Simulation summary

| crystal | space group | method | result |
|---|---|---|---|
| tantalum-doped WSe2 with a dopant concentration of 10^17.4 cm⁻³, grown at 1050 °C and anion share 0.3 | - | VASP (PBEsol) | log10 of the hole concentration in cm⁻³ 17.28; acceptor ionization energy EA 0.0789 eV; solid solubility as log10(atoms/cm³) 21.18; chemical potential excess over saturation -1.58 eV |
| LuO5Tc | I-4, #82 | HSE | theoretical bandgap energy 0.49 eV |